Computed values

With r2SCAN + Landauer transport, we obtain for the Mn-doped Σ5 (001) twist grain boundary of fcc Rh (occupying Rh lattice sites, 2.77 solutes per nm²) (remark: this method missed its lab check on pure metals' clean boundaries; what a magnetic solute adds depends strongly on the functional; may not be converged) a spin-up areal resistance of 0.944 fΩ m² and a RA_↓ of 1.07 fΩ m².